LiCuAg2ZrSe4 (P-42m)
functional: SevenNet-0 (machine-learned potential)
volume: 25.1 Å³ per atom

Co1 Cu4, (0001)-cut slab, ≈10-Å-thick layer, film plane {111} in the underlying cubic frame, outermost Cu exchanged for Ag
functional: DFT-r2SCAN
density of states within about 0.2 eV of the Fermi level: 0.382 states/eV per atom
spin polarisation near the Fermi level: -28.56 %
largest spin moment on one atom: 1.903 μB